gaseous In(OMe)2, name: dimethoxoindium / binary-encounter-Bethe (BEB) theory on G0W0 levels//ωB97X-D3(BJ) (remark: not checked against measurements) / Maxwell-averaged electron ionisation rate coefficient ⟨σv⟩ at T$_e$ = 2 eV 4.6e-16 m³/s / Maxwell-averaged electron ionisation rate coefficient ⟨σv⟩ at T$_e$ = 3 eV 3.3e-15 m³/s / Maxwell-averaged electron ionisation rate coefficient ⟨σv⟩ at T$_e$ = 5 eV 2e-14 m³/s / Maxwell-averaged electron ionisation rate coefficient ⟨σv⟩ at T$_e$ = 10 eV 9.8e-14 m³/s
gaseous Bi(vinyl)3, name: trivinylbismuth / binary-encounter-Bethe (BEB) theory on G0W0 levels//ωB97X-D3(BJ) (remark: not checked against measurements) / Maxwell-averaged electron ionisation rate coefficient ⟨σv⟩ at T$_e$ = 2 eV 9.4e-16 m³/s / Maxwell-averaged electron ionisation rate coefficient ⟨σv⟩ at T$_e$ = 3 eV 6.5e-15 m³/s / Maxwell-averaged electron ionisation rate coefficient ⟨σv⟩ at T$_e$ = 5 eV 3.7e-14 m³/s / Maxwell-averaged electron ionisation rate coefficient ⟨σv⟩ at T$_e$ = 10 eV 1.7e-13 m³/s
gaseous IrF2, name: iridium difluoride / binary-encounter-Bethe (BEB) theory on G0W0 levels//ωB97X-D3(BJ) (remark: not checked against measurements) / Maxwell-averaged electron ionisation rate coefficient ⟨σv⟩ at T$_e$ = 2 eV 1.8e-16 m³/s / Maxwell-averaged electron ionisation rate coefficient ⟨σv⟩ at T$_e$ = 3 eV 1.5e-15 m³/s / Maxwell-averaged electron ionisation rate coefficient ⟨σv⟩ at T$_e$ = 5 eV 1e-14 m³/s / Maxwell-averaged electron ionisation rate coefficient ⟨σv⟩ at T$_e$ = 10 eV 5.3e-14 m³/s
gaseous Ir(allyl)(CO), name: (allyl)(carbonyl)iridium / binary-encounter-Bethe (BEB) theory on G0W0 levels//ωB97X-D3(BJ) (remark: not checked against measurements) / Maxwell-averaged electron ionisation rate coefficient ⟨σv⟩ at T$_e$ = 2 eV 1.4e-15 m³/s / Maxwell-averaged electron ionisation rate coefficient ⟨σv⟩ at T$_e$ = 3 eV 7.6e-15 m³/s / Maxwell-averaged electron ionisation rate coefficient ⟨σv⟩ at T$_e$ = 5 eV 3.7e-14 m³/s / Maxwell-averaged electron ionisation rate coefficient ⟨σv⟩ at T$_e$ = 10 eV 1.6e-13 m³/s
gaseous Si(vinyl)F, name: fluoro(vinyl)silicon / binary-encounter-Bethe (BEB) theory on G0W0 levels//ωB97X-D3(BJ) (remark: not checked against measurements) / Maxwell-averaged electron ionisation rate coefficient ⟨σv⟩ at T$_e$ = 2 eV 3e-16 m³/s / Maxwell-averaged electron ionisation rate coefficient ⟨σv⟩ at T$_e$ = 3 eV 2.2e-15 m³/s / Maxwell-averaged electron ionisation rate coefficient ⟨σv⟩ at T$_e$ = 5 eV 1.3e-14 m³/s / Maxwell-averaged electron ionisation rate coefficient ⟨σv⟩ at T$_e$ = 10 eV 6.6e-14 m³/s
gaseous BeS, name: beryllium monosulfide / binary-encounter-Bethe (BEB) theory on G0W0 levels//ωB97X-D3(BJ) (remark: not checked against measurements) / Maxwell-averaged electron ionisation rate coefficient ⟨σv⟩ at T$_e$ = 2 eV 6.3e-16 m³/s / Maxwell-averaged electron ionisation rate coefficient ⟨σv⟩ at T$_e$ = 3 eV 4e-15 m³/s / Maxwell-averaged electron ionisation rate coefficient ⟨σv⟩ at T$_e$ = 5 eV 1.9e-14 m³/s / Maxwell-averaged electron ionisation rate coefficient ⟨σv⟩ at T$_e$ = 10 eV 7.5e-14 m³/s
gaseous TiH2Cl, name: chlorodihydridotitanium / binary-encounter-Bethe (BEB) theory on Hartree-Fock orbitals with an ωB97M-V threshold (remark: not checked against measurements) / Maxwell-averaged electron ionisation rate coefficient ⟨σv⟩ at T$_e$ = 2 eV 2.1e-16 m³/s / Maxwell-averaged electron ionisation rate coefficient ⟨σv⟩ at T$_e$ = 3 eV 1.8e-15 m³/s / Maxwell-averaged electron ionisation rate coefficient ⟨σv⟩ at T$_e$ = 5 eV 1.2e-14 m³/s / Maxwell-averaged electron ionisation rate coefficient ⟨σv⟩ at T$_e$ = 10 eV 5.8e-14 m³/s
gaseous YOCl, name: chlorooxoyttrium / binary-encounter-Bethe (BEB) theory on G0W0 levels//ωB97X-D3(BJ) (remark: not checked against measurements) / Maxwell-averaged electron ionisation rate coefficient ⟨σv⟩ at T$_e$ = 2 eV 4.9e-16 m³/s / Maxwell-averaged electron ionisation rate coefficient ⟨σv⟩ at T$_e$ = 3 eV 3.6e-15 m³/s / Maxwell-averaged electron ionisation rate coefficient ⟨σv⟩ at T$_e$ = 5 eV 2e-14 m³/s / Maxwell-averaged electron ionisation rate coefficient ⟨σv⟩ at T$_e$ = 10 eV 9e-14 m³/s